We ran rev-vdW-DF2 on RbYSeTe (space group R3m) and found that its mh* (harmonic average over directions) is 0.376 m_e. When Rb₃HCl₂ (space group P3̄m1) is calculated with GAM, the mh* (harmonic average over directions) is 6.367 m_e, the G_VRH is 7.96 GPa, the aggregate Young's modulus Y (VRH) is 20.21 GPa, the single-crystal elastic constant C11 is 23.59 GPa and the single-crystal elastic constant C12 is 9.08 GPa.